According to DFT-r2SCAN, the (02-21) Ta2Mn3Co surface (R-3m, rhombohedral) has a work function Φ of 4.36 eV. According to r2SCAN+DMFT at 600 K with a fixed double counting, paramagnetic, VCoRhSn (F-43m, cubic) (double counting: fixed, bands: r2scan, kelvin: 600) has a charge gap of the paramagnetic DMFT solution of 0.0 eV, a maximum single-axis long-lived local moment of the paramagnetic phase from DMFT of 0.81 μ_B and a largest unscreened (instantaneous) local moment along one axis within DMFT of 1.89 μ_B.